DFT results

r2SCAN+rVV10 predicts that ordered In$_{0.5}$Ga$_{0.5}$Se (C2/c, no. 15) has an atomic volume of 25.9 Å3/atom.
PET-MAD-S 1.6 (machine-learned potential) predicts that Ca$_2$CdNSb (P4/mmm, no. 123) has a min. optical phonon freq. at Γ (imag. as negative) of 27.94 cm⁻¹.
r2SCAN gives HfW2TiO8 (Imm2) a DOS near E$_F$ (about ±0.4 eV) of 0.379 states/eV per atom.
PBEsol gives TiCr$_5$ (C2/m, no. 12) (-2.4% biaxial strain in the (010) plane) (remark: without LO-TO splitting) a highest optical phonon frequency at Γ of 380 cm⁻¹.
optB86b-vdW gives Zr$_2$SnS$_5$Se (P3m1, no. 156) a theoretical direct band gap of 1.047 eV.
PET-OMat-S (machine-learned potential) predicts that Ta$_3$OsRu$_2$Fe$_3$Zn$_3$ (Imm2, no. 44) has a bulk modulus K of 202 GPa.
PBEsol predicts that ordered Hg$_{0.125}$Cd$_{0.125}$Zn$_{0.75}$Se (P$\bar{4}$2m, no. 111) (remark: doubtful) has a total (electronic + ionic) dielectric constant of 11.9.
PBEsol gives Ba$_2$YAg$_5$S$_6$ (C2/m, no. 12) (+0.5% biaxial strain in the (010) plane) a longest S bond length in the first coordination shell of 3.242 Å and an ε$_{zz}$ (z normal to the (010) plane) of -0.413 %.
PET-OMat-S+D3(BJ) (machine-learned potential) predicts that AlBP$_2$ (R3m, no. 160) (at 6 GPa) has an atomic volume of 14.8 Å3/atom.
PET-OMat-S (machine-learned potential) predicts that NaIn$_3$As$_2$Te$_2$ (P$\bar{4}$m2, no. 115) has a C$_{44}$ of 1.96 GPa and a VRH Poisson's ratio of 0.396.
HSE06 gives CaZrPt$_2$Al (I$\bar{4}$m2, no. 119) a theoretical bandgap of 0.00 eV.
r2SCAN gives ZrTi3C4 (Pmmm) a ΔE$_f$ of -0.98 eV per atom.
AM05 predicts that MnAgZnIn (P4mm) has an avg. Fermi velocity v$_F$ of 4.240 10⁵ m/s and a highest spin magnetic moment among all atomic sites of 3.031 Bohr magnetons.
SCAN predicts that HfZrTiN$_3$ (P3m1, no. 156) has a DOS near E$_F$ (about ±0.2 eV) of 0.344 states/eV per atom.
HSE06 gives ZrMo$_2$SiC$_4$ (P3m1, no. 156) (-0.5% biaxial strain in the (10-10) plane) a DOS near E$_F$ (about ±0.2 eV) of 0.244 states/eV per atom, an energy relative to the unstrained structure of 0.515 meV per atom and a mean in-plane normal stress in the tension-positive convention of -1.337 GPa.
rVV10 gives PbZn$_2$SeTe$_2$ (P3m1, no. 156) an atomic volume of 26.4 Å3/atom.